First-principles data

anatase titanium(IV) oxide, uniaxial [100] strain of -0.5%
functional: MACE-MPA-0 (machine-learned potential)
energy relative to the unstrained cell: 0.155 meV/atom
uniaxial stress, positive in tension: -0.835 GPa

V2Rh2In (space group I4/mmm)
functional: DFT-PBEsol
volume: 14.5 Å³ per atom

Hg3Zn5S5Se3 (space group P3m1), +0.5% biaxial strain in the (0001) plane
functional: SOGGA
volume: 22.5 Å³ per atom

NpCuSbO (space group P4/nmm)
functional: PBEsol+SOC
density of states within about 0.2 eV of the Fermi level: 1.448 states/eV per atom
largest spin moment on one atom: 2.996 μB
largest orbital moment on one atom, in size: 2.282 μB

Pb4Mg2Se5Te (space group P-3m1), on the lattice of Pb4Cd2Se5Te
functional: PET-OMat-S (machine-learned potential)
bulk modulus: 42 GPa

LaCuN3 (space group R-3m)
functional: MACE-MPA-0 (machine-learned potential)
energy of formation: 0.35 eV per atom

HgMnTe2 (space group P3m1), keeping the HgZnTe2 lattice
functional: DFT-PBEsol
reflectance at 589 nm: 36.22 %
refractive index at 589 nm: 3.576
extinction coefficient at 589 nm: 1.220
refractive index at 193 nm: 1.554
extinction coefficient at 193 nm: 1.932

CaOF (space group C2/m), +2.4% (001) biaxial strain
functional: PBEsol+D3(BJ)-ATM
mean electron mass: 1.31 electron masses

Ti5WRu4 (space group P4/mmm), at 2 GPa
functional: WC
density of states within about 0.2 eV of the Fermi level: 0.465 states/eV per atom

TiTaGe2Si2 (space group F222)
functional: hybrid DFT (HSE06)
energy of formation: -0.43 eV per atom

NbNiSi3 (space group Cmmm), uniaxial [001] strain of +1.6%
functional: DFT (LDA)
density of states within about 0.2 eV of the Fermi level: 0.497 states/eV per atom

Ti2Al5 (space group R-3m)
functional: MACE-MPA-0 (machine-learned potential)
lowest optical phonon at the zone centre (negative if imaginary): 61.59 cm⁻¹